HfO2 (hafnium oxide) [Pca21], magnesium–lanthanum complex (MgHf–LaHf), charge 0, spin 1/2, about C1 symmetry, nucleus: Mg with 7 O at 2.00 to 2.46 Å, part of the defect, 2.46 Å from the atom with the most spin; r2SCAN on HSE06 geometries (remark: the electron may be partly the host's own); ²⁵Mg nuclear quadrupole coupling constant: 9.31 MHz; spin density integrated over the atom's Voronoi cell: -0.001 electrons
α-cristobalite SiO2(101) surface with 4.9 single silanol groups per nm², band of the torsion of OH bonded to Hf (one mode per cell) at the reacting site before the step Hf-O-H* + SiH(NMe2)3 → Hf-O-SiH(NMe2)2* + HNMe2 (earlier: HfCl4 binds at O-H and loses Cl as HCl, then H2O replaces the grafted group's Cl with OH, releasing HCl (three times)), cell area 1.6 nm²; PBEsol (remark: not checked against measurements; less sure, as it couples to atoms that were held); infrared intensity per cell for polarization perpendicular to the surface: 12 km/mol
bare, unpassivated (110) GaAs, surface Ga atom (bonded to 3 As, and to F of the adsorbate; 0.3 Å below the adsorbate-free surface's top heavy atom; one of 4 alike) beside reacted SF6 (split into F3S (with no bond to the surface) and 3 × F (on Ga)), surface concentration Γ = 0.74 nm⁻²; HSE06 ΔSCF on r2SCAN+rVV10 geometries (remark: its lab check passed, but had no case like this; its calibration, in a metal, may not carry over; other products may be lower); E_B(Ga 2p3/2) (adsorbate-free surface E_vac = 0, calibrated to one experimental line): 1122.24 eV
reactant complex of the gas-phase ligand exchange SiH2(CH3)(N(CH3)2) + AlH3 → SiH3N(CH3)2 + AlH2(CH3), multiplicity = 1; ωB97M-V//ωB97X-D3(BJ) (remark: not checked against measurements); H(298 K) − ΣH(free reactants, 298 K): -120.6 kJ mol⁻¹
bixbyite indium oxide [Ia-3], bromine replacing oxygen (BrO), charge +2, spin 1/2, about C1 symmetry, nucleus: Br with 1 O at 2.36 Å and 4 In at 2.48 to 2.97 Å, part of the defect, 2.36 Å from the atom with the most spin; r2SCAN on HSE06 geometries (remark: the isotropic part lacks core polarization; in a test radical the isotropic part was over 25% off the all-electron value); isotropic hyperfine coupling constant a_iso of ⁷⁹Br: 423 MHz; anisotropic ⁷⁹Br hyperfine constant b (A∥ = a + 2b): 211 MHz
Zn(C2H5)(a) + PtF6(a) → Zn(C2H5)F(a) + PtF5(a) on a Pt(111) surface; harmonic transition-state theory on rev-vdW-DF2 (remark: this method missed its lab check on barriers; the path may rise further; only an estimate, as no saddle converged; further bonds break past the saddle); log10(k_rev/s⁻¹) at 300 °C, per site at unit coverages: 7.3
the aqueous cleavage of the Si-Ge bond of SiH2(GeH3)-GeH3 (a cluster model of SiGe) by F⁻, 2 further explicit waters, etchant at 1 mol/L, associative path; LC-ωPBE-D3(BJ)/SMD//B3LYP-D4 (remark: this method missed its lab check; ωB97M-V's barriers for Ge and SiGe are far above those from measured etch rates); Gibbs energy of activation at 25 °C taken as the largest increase from the reactants or any preceding minimum: 81.7 kJ mol⁻¹; base-10 logarithm of the per-bond Eyring rate in s⁻¹ at 25 °C and an etchant concentration of 1 mol L⁻¹: -1.5
HfZrO4 [Pc], N on O's site next to Sc on Hf's site, polar orthorhombic phase, Hf and Zr in alternate (001) planes, charge +3, at a 3-fold site of O, C1 symmetry, local vibrational mode: the 2nd highest of 2, an asymmetric O-N-O stretch; RPBE at r2SCAN's lattice (remark: its lab check passed, but had no case like this); mode frequency (harmonic): 890 1/cm
C5H6 adsorbate on the aluminum-terminated Ni2Al3 (10-11) surface; detailed balance with unit sticking on r2SCAN+rVV10//rev-vdW-DF2 (remark: the same calculation in rev-vdW-DF2 missed its lab check on binding energies); log10 k_des (s⁻¹) at 200 °C: -4.2; log10 k_des (s⁻¹) at 300 °C: -0.3; log10 k_des (s⁻¹) at 400 °C: 2.4
the reaction Si2H6* → 2 SiH3* on Ru(10-15) precovered with 8.9 O per nm², 1.35 nm² cell; harmonic transition-state theory on rev-vdW-DF2 (remark: this method missed its lab check on clean surfaces' barriers; the layer rearranges into a higher form than its reference, and a lower one may exist; the search may have missed a lower arrangement of the layer); log10(k_rev/s⁻¹) at 300 °C, per site at unit coverages: -13.6; log10(reaction probability per collision from the gas) at 300 °C, site blocking by the layer ignored: 0.0
C migration in bulk fcc Ir; RPBE (remark: the same calculation in r2SCAN missed its lab check); Q = E_f + E_m (E_f = 0 if no defect must form): 1.49 eV
non-crystalline In–Ga–Zn oxide with [In]:[Ga]:[Zn] = 1:2:1, O atom (bonded to 1 In and 2 Ga; 3.89 Å from the defect) at an O vacancy with one H 3.9 Å away (charge -1; as H on metal; the missing O was bonded to 2 Ga and 1 Zn; the metals nearest to the vacant site are Ga at 1.3 Å, Ga at 2.1 Å, In at 2.1 Å, Ga at 3.3 Å and Ga at 3.4 Å); r²SCAN (remark: such values missed their lab check; a learned potential made the glass; metals trap two of the electrons, and in HSE06 such forms are almost never as stable as charge +1; the sign means little, as η is near 1); ¹⁷O quadrupole coupling constant (C_Q): 5.30 MHz; η (EFG): 0.96